Computed values

According to r2SCAN+SOC, the (010) facet of orthorhombic TaRuSi (tantalum ruthenium silicide) in Pnma, orthorhombic (5.8 Å film) has a work function of 4.68 eV.
At the MACE-MPA-0 (machine-learned potential) level, nitrogen-site oxygen in η-Ti₃N₂ in R3̄m, rhombohedral (1 in 14) shows a substitution energy of -1.59 eV.
At the BLYP level, silicon-site ruthenium in akimotoite (magnesium metasilicate) (1 in 14) (remark: doubtful: it includes the strain energy of another functional's geometry) shows a substitution energy of 5.37 eV.
At the DFT-PBEsol level, tetragonal MgPd₂In intermetallic in P4/mmm, tetragonal shows a density of states within about 0.4 eV of the Fermi level of 0.392 states/eV per atom.
According to DD-PBE0, tetragonal Cs₂OsO₂F₄ in I4/mmm, tetragonal has a calculated gap between filled and empty levels of 5.691 eV.
At the HISS+SOC level, the (112̄0) facet of rhombohedral RaSnF₆ (radium tin fluoride) in R3̄, rhombohedral (11.3 Å film) (remark: doubtful: it includes the strain energy of another functional's geometry) shows a surface energy of 0.22 J/m².
At the MACE-MPA-0 (machine-learned potential) level, monoclinic V₄CoRh₅Pt₂ intermetallic in C2/m, monoclinic shows a volume of 13.9 Å³ per atom.
According to DFT (r2SCAN), a film with its surfaces parallel to the (100) planes of Mo₂RuNi intermetallic (about 8 Å thick ({110} on the underlying tetragonal axes)) has a calculated band gap of 0.00 eV.
According to HISS, hexagonal Zr₄GaN₃ (zirconium gallium nitride) in P6₃/mmc, hexagonal has a density of states within about 0.4 eV of the Fermi level of 0.213 states/eV per atom.
According to rVV10, an ultrathin sheet of monoclinic W₂S₃Te in C2/m, monoclinic (1 layer) has an energy of formation of -0.55 eV per atom.
According to DFT (r2SCAN), orthorhombic strontium arsenide (Sr₃As₂) in Immm, orthorhombic has a calculated band gap of 0.39 eV.
At the DFT (r2SCAN) level, the (110) surface of HfZr2CN2 in I4/mmm (6.9 Å film) shows a density of states within about 0.2 eV of the Fermi level of 0.211 states/eV per atom.